Calculated properties

hybrid DFT (HSE06) run on As on Si's site with added H near the interface of SiO2 on Si0.75Ge0.25(001) strained to Si, 3.5 Å into the Si0.75Ge0.25 from interface 1 (remark: one site in one model; one charge is only metastable; the passivant doesn't stay bonded at the defect; its depth differs with its charge; this method missed its lab check) finished: (+1/0) charge transition level above the VBM of Si₀.₇₅Ge₀.₂₅ = -0.06 eV